Y2TaNbN4O2 (space group Pm) by DFT-r2SCAN => transverse elastic wave velocity in the polycrystal 3.236 km s⁻¹, Debye temperature from elastic constants 458.6 K
TaFeGe (space group P6_3mc) by DFT-PBEsol => transverse elastic wave velocity in the polycrystal 2.689 km s⁻¹, Debye temperature from elastic constants 369.5 K